PuRbCs2O5 (No. 71)
functional: r2SCAN
distance to the convex hull: 0.0 meV atom⁻¹
cohesive energy: 4.42 eV per atom
volumetric mass density: 5.85 g/cc
energy of formation including the spin-orbit interaction: -2.307 eV per atom

Sc7Ir2S2 (Imm2), 193Ir Mössbauer spectrum
functional: r2SCAN
isomer shift (IS) at the Ir site relative to Ir metal: 2.67 mm/s